Task: estimate the r2SCAN+D3(BJ)-ATM result for Zn2Hg2SeS3 (C2, no. 5).
Answer: computed band gap E_g 0.85 eV